First-principles data

With optB88-vdW//rev-vdW-DF2, we obtain for CH3CHCH* dissociation to CH3CCH* + H* at the (10-15) surface of ruthenium (remark: not checked against measurements) a reaction energy relative to isolated adsorbed species, without coadsorbate interactions of -0.69 eV.